## ZrIBr (space group P2₁/m, no. 11), treated as non-magnetic
HSEsol results
atomic volume: 29.4 Å^3/atom

## K2CoH7 (space group Imm2), no spin
r²SCAN results
atomic volume: 13.1 Å^3/atom

## ordered TiNI₀.₅Br₀.₅ (space group Pmm2, no. 25)
rev-vdW-DF2 results
atomic volume: 19.6 Å^3/atom

## RbWF6 (space group R-3m)
PBE results
atomic volume: 18.5 Å^3/atom

## La₂MnTcO₆ (space group P2₁/c, no. 14)
r2SCAN+U results
atomic volume: 13.0 Å^3/atom

## LiCo₂O₃ (space group P-3m1, no. 164)
r2SCAN+U+rVV10 results
atomic volume: 9.0 Å^3/atom

## Mg(OH)Br (space group P6₃mc, no. 186)
PBE results
atomic volume: 14.8 Å^3/atom

## GdOF (space group Pnma)
HSE06 results
atomic volume: 13.0 Å^3/atom

## LaNiSb₂ (space group P4/nmm, no. 129)
r²SCAN results
atomic volume: 24.6 Å^3/atom

## TlPO₃ (space group P-31c, no. 163)
r2SCAN+rVV10 results
atomic volume: 14.5 Å^3/atom

## Fe₃Rh₅ (space group P4/mmm, no. 123)
r²SCAN results
atomic volume: 13.3 Å^3/atom

## CsLi₂Cl₃ (space group Cmc2₁, no. 36)
r2SCAN+rVV10 results
atomic volume: 25.2 Å^3/atom

## Cu₂O(SeO₃) (space group C2/m, no. 12)
r²SCAN results
atomic volume: 13.3 Å^3/atom

## ScAlGe (space group Cmcm, no. 63)
r²SCAN results
atomic volume: 17.9 Å^3/atom

## LaBr2Cl (space group P21/m)
r2SCAN+rVV10 results
atomic volume: 29.2 Å^3/atom

## RbMnF₆ (space group Fm-3m, no. 225)
r2SCAN+U results
atomic volume: 23.7 Å^3/atom